Computed values

When Nb4NiGa in P4/mcc is calculated with r2SCAN meta-GGA, the reflectance at 450 nm is 52 %, the reflectance at 550 nm is 57 %, the reflectance at 633 nm is 61 % and the reflectance at 650 nm is 62 %.

We ran r2SCAN meta-GGA on Mg2Cu in Fddd and found that its reflectance at 450 nm is 82 %, its reflectance at 550 nm is 87 %, its reflectance at 633 nm is 87 % and its reflectance at 650 nm is 87 %.

We ran r2SCAN meta-GGA on Hf3TiN in Pm-3m, cubic and found that its reflectance at 450 nm is 43 %, its reflectance at 550 nm is 45 %, its reflectance at 633 nm is 51 % and its reflectance at 650 nm is 54 %.

We ran r2SCAN meta-GGA on NbPd2Au6 in C2/m and found that its reflectance at 450 nm is 66 %, its reflectance at 550 nm is 63 %, its reflectance at 633 nm is 60 % and its reflectance at 650 nm is 59 %.

We ran r2SCAN meta-GGA on YNi2Sn2 in I4/mmm, tetragonal and found that its reflectance at 450 nm is 39 %, its reflectance at 550 nm is 41 %, its reflectance at 633 nm is 35 % and its reflectance at 650 nm is 35 %.

When YAu2Al in R-3m, rhombohedral is calculated with r2SCAN meta-GGA, the reflectance at 450 nm is 34 %, the reflectance at 550 nm is 61 %, the reflectance at 633 nm is 69 % and the reflectance at 650 nm is 70 %.

We ran r2SCAN meta-GGA on HfZrP in Pnma, orthorhombic and found that its reflectance at 450 nm is 46 %, its reflectance at 550 nm is 50 %, its reflectance at 633 nm is 52 % and its reflectance at 650 nm is 53 %.

We ran r2SCAN meta-GGA on NiPt3Ge2 in Ibam, orthorhombic and found that its reflectance at 450 nm is 47 %, its reflectance at 550 nm is 52 %, its reflectance at 633 nm is 54 % and its reflectance at 650 nm is 55 %.

We ran r2SCAN meta-GGA on MgZn3Sb3 in R-3, rhombohedral and found that its reflectance at 450 nm is 47 %, its reflectance at 550 nm is 40 %, its reflectance at 633 nm is 38 % and its reflectance at 650 nm is 38 %.

When Hf3Rh4Ge2Si2 in Immm is calculated with r2SCAN meta-GGA, the reflectance at 450 nm is 51 %, the reflectance at 550 nm is 50 %, the reflectance at 633 nm is 51 % and the reflectance at 650 nm is 51 %.

We ran r2SCAN+rVV10 on Ba2Ag4SnBi3 in P-4m2, tetragonal and found that its reflectance at 450 nm is 44 %, its reflectance at 550 nm is 43 %, its reflectance at 633 nm is 39 % and its reflectance at 650 nm is 38 %.

When ScTiAl6 in P4/mmm, tetragonal is calculated with r2SCAN meta-GGA, the reflectance at 450 nm is 55 %, the reflectance at 550 nm is 57 %, the reflectance at 633 nm is 53 % and the reflectance at 650 nm is 52 %.

When Fe3Co in Pmma, orthorhombic is calculated with r2SCAN meta-GGA, the reflectance at 450 nm is 51 %, the reflectance at 550 nm is 53 %, the reflectance at 633 nm is 55 % and the reflectance at 650 nm is 55 %.

We ran r2SCAN meta-GGA on SrRh6GeSb3 in P-6m2, hexagonal and found that its reflectance at 450 nm is 53 %, its reflectance at 550 nm is 52 %, its reflectance at 633 nm is 50 % and its reflectance at 650 nm is 51 %.

When In7Bi in I4/mmm, tetragonal is calculated with r2SCAN meta-GGA, the reflectance at 450 nm is 86 %, the reflectance at 550 nm is 86 %, the reflectance at 633 nm is 87 % and the reflectance at 650 nm is 86 %.

When Sc3MoAl8 in R3m, rhombohedral is calculated with r2SCAN meta-GGA, the reflectance at 450 nm is 56 %, the reflectance at 550 nm is 57 %, the reflectance at 633 nm is 58 % and the reflectance at 650 nm is 58 %.

When Ca3Pt7Si2 in R-3m, rhombohedral is calculated with r2SCAN meta-GGA, the reflectance at 450 nm is 51 %, the reflectance at 550 nm is 58 %, the reflectance at 633 nm is 60 % and the reflectance at 650 nm is 61 %.

We ran r2SCAN meta-GGA on PtZn2Ga in P6_3/mmc, hexagonal and found that its reflectance at 450 nm is 53 %, its reflectance at 550 nm is 48 %, its reflectance at 633 nm is 51 % and its reflectance at 650 nm is 50 %.

We ran r2SCAN meta-GGA on SrRh6Sb3As in P-6m2, hexagonal and found that its reflectance at 450 nm is 49 %, its reflectance at 550 nm is 52 %, its reflectance at 633 nm is 51 % and its reflectance at 650 nm is 50 %.

We ran r2SCAN meta-GGA on W2Pd3Pt4 in C2/m, monoclinic and found that its reflectance at 450 nm is 67 %, its reflectance at 550 nm is 60 %, its reflectance at 633 nm is 59 % and its reflectance at 650 nm is 59 %.

When CaIn2Bi5 in I4/mmm, tetragonal is calculated with r2SCAN+rVV10, the reflectance at 450 nm is 76 %, the reflectance at 550 nm is 75 %, the reflectance at 633 nm is 78 % and the reflectance at 650 nm is 79 %.

We ran r2SCAN meta-GGA on Ca6PdPt5 in Cmmm, orthorhombic and found that its reflectance at 450 nm is 61 %, its reflectance at 550 nm is 70 %, its reflectance at 633 nm is 75 % and its reflectance at 650 nm is 75 %.

We ran r2SCAN meta-GGA on Ru2Rh in C2/m, monoclinic and found that its reflectance at 450 nm is 73 %, its reflectance at 550 nm is 73 %, its reflectance at 633 nm is 71 % and its reflectance at 650 nm is 71 %.

When V2PtN in P6_3/mmc, hexagonal is calculated with r2SCAN meta-GGA, the reflectance at 450 nm is 56 %, the reflectance at 550 nm is 69 %, the reflectance at 633 nm is 65 % and the reflectance at 650 nm is 62 %.

We ran r2SCAN meta-GGA on BaYPt in P4/nmm, tetragonal and found that its reflectance at 450 nm is 39 %, its reflectance at 550 nm is 35 %, its reflectance at 633 nm is 47 % and its reflectance at 650 nm is 49 %.

When Ba2RhPd3In4 in P-4m2 is calculated with r2SCAN meta-GGA, the reflectance at 450 nm is 48 %, the reflectance at 550 nm is 61 %, the reflectance at 633 nm is 63 % and the reflectance at 650 nm is 64 %.

We ran r2SCAN meta-GGA on Cr2FeZnN in P4/mmm and found that its reflectance at 450 nm is 45 %, its reflectance at 550 nm is 47 %, its reflectance at 633 nm is 52 % and its reflectance at 650 nm is 54 %.

We ran r2SCAN meta-GGA on PrNi4B in P6/mmm and found that its reflectance at 450 nm is 55 %, its reflectance at 550 nm is 61 %, its reflectance at 633 nm is 63 % and its reflectance at 650 nm is 63 %.

We ran r2SCAN meta-GGA on TbRhGe2 in Immm, orthorhombic and found that its reflectance at 450 nm is 46 %, its reflectance at 550 nm is 45 %, its reflectance at 633 nm is 47 % and its reflectance at 650 nm is 47 %.

We ran r2SCAN meta-GGA on MgPtCuAu in Pmmm, orthorhombic and found that its reflectance at 450 nm is 55 %, its reflectance at 550 nm is 64 %, its reflectance at 633 nm is 64 % and its reflectance at 650 nm is 65 %.

We ran r2SCAN meta-GGA on Y2Pt4Ge3Sb in P-4m2, tetragonal and found that its reflectance at 450 nm is 40 %, its reflectance at 550 nm is 49 %, its reflectance at 633 nm is 50 % and its reflectance at 650 nm is 50 %.

We ran r2SCAN meta-GGA on LaHfNi4Al2 in P-6m2, hexagonal and found that its reflectance at 450 nm is 47 %, its reflectance at 550 nm is 53 %, its reflectance at 633 nm is 51 % and its reflectance at 650 nm is 51 %.